Calculated properties

Task: estimate the LDA+U result for La2YCuO6 (P2/m) (remark: doubtful: it includes the strain energy of another functional's geometry).
Answer: energy of mixing from La3CuO6 and Y3CuO6 in the P2/m structure 38.16 meV/atom

Task: estimate the HSE06 result for Rb2LiIrCl6 (I4/m).
Answer: volume 24.8 Å³ per atom